r²SCAN predicts that a Zn atom (with a share of the trapped electrons; neighbours O at 1.95, 1.97 and 2.01 Å; nearest metal Ga at 2.56 Å; 1.66 Å from the defect) at an O vacancy (charge 0; the missing O was bonded to 1 In, 1 Ga and 2 Zn; nearest metals Zn at 1.7 Å, Zn at 1.7 Å, Ga at 1.7 Å, In at 2.4 Å and In at 3.4 Å) in a-InGaZnO₄ obtained at a quenching rate of 270 K ps⁻¹ (remark: not checked against measurements; a learned potential made the glass; includes a lasting rearrangement of the glass; with the core hole its sign may differ) has an initial-state Zn 1s binding-energy shift (relative to its element's mean in the defect-free film) of 0.38 eV and an initial-state Zn 1s binding-energy shift (relative to the same atom without the defect) of 0.05 eV.